| crystal | space group | method | remark | mass per unit volume [g cm⁻³] | lab value |
|---|---|---|---|---|---|
| Sr2Ag2Au4Al | I4/mmm | r2SCAN | - | 9.93 | - |
| La2Pt3AgSn4 | P-4m2 | r2SCAN | - | 10.4 | - |
| PbSe | I4/mmm | r2SCAN+rVV10 | elastically unstable | 7.69 | PbSe (Fm-3m): density 8.1 g/cm³ (300 K) |
| Hf4CuC2S | P-6m2 | r2SCAN | - | 11.4 | - |
| Ti5VNi4 | Pmma | r2SCAN | elastically unstable | 6.34 | - |
| Ca3SiO | Imma | r2SCAN | - | 2.63 | - |
| Ba2RhPt3In4 | P-4m2 | r2SCAN | elastically unstable | 9.76 | - |
| SnNSe | P21/c | r2SCAN+rVV10 | - | 4.22 | - |
| In2GaBi | P4/mmm | r2SCAN+rVV10 | elastically unstable | 8.20 | - |
| Ba3YAl2O8 | P2/c | r2SCAN | - | 5.10 | - |
| BiU2N2 | I4/mmm | r2SCAN | - | 12.1 | - |
| La3InAl8 | R3m | r2SCAN | - | 4.73 | - |
| monoclinic WO3 | P21/c | r2SCAN | - | 7.18 | density 7.16 g/cm³ |
| AgVF5 | C2/c | r2SCAN+U | - | 4.11 | - |
| Ni5SbP | P4/mmm | r2SCAN | - | 8.70 | - |
| RbMoO(PO4)Cl | P4/nmm | r2SCAN+U | - | 3.43 | - |
| La7Co3 | P63mc | r2SCAN | - | 7.00 | - |
| MgZn(TeO3)2 | C2/c | r2SCAN | - | 5.10 | - |
| LaTiNbO6 | Pna21 | r2SCAN | - | 5.50 | - |
| La3Pt8Al | R3m | r2SCAN | - | 14.1 | - |
| ordered Ba0.5Ca0.5ZrO3 | Imm2 | r2SCAN | - | 5.42 | - |
| Ba6Y2PtRu3O18 | P3m1 | r2SCAN | - | 6.74 | - |
| Au4Ga2Sn | Cmmm | r2SCAN | elastically unstable | 12.7 | - |
| Cu4Sn7S16 | R3m | r2SCAN | - | 4.64 | Cu4Sn7S16 (trigonal, R-3m): density 4.697 g/cm³ (single crystal, calculated from X-ray cell) |